{"formula": "TiSc4N4", "sg": "I4/m", "case": "(100) surface plane, 13.9 Å film", "xc": "HSE06", "E_vac − EF [eV]": 2.16}
{"formula": "Y2CSe", "sg": "P63/mmc", "case": "Cl replacing Se (Cl_Se), 1 in 8", "xc": "r2SCAN+rVV10", "ΔE_sub [eV]": -0.38}